{"formula": "free-standing wurtzite (P6_3mc) ZnO(0001) slab with 7 cation layers", "case": "2 × 2, OH⁻ and H⁺ adsorbed on the positive and negative faces respectively, 2 of each per cell, 1 Mg for Zn per 36 Å² cell in the outermost cation layer on the positive side", "xc": "r²SCAN on r²SCAN+rVV10 geometries", "remark": "the same calculation in r2SCAN+rVV10 missed its lab check", "segregation energy from the film's middle (negative if favorable) [eV per Mg]": -0.255}